compound	case	theory	remark	energy relative to the polar orthorhombic Pca2_1 phase [meV per formula unit]
non-polar orthorhombic (Pbcn) HfO2 with Al on 6.25% of the cation sites and compensating vacancies on 1.56% of the O sites, with the dopants filling adjacent cation planes in turn, normal to the polar phase's c axis	σ = 0, Hf30Al2O63 supercell	r2SCAN meta-GGA	not checked against measurements	13.8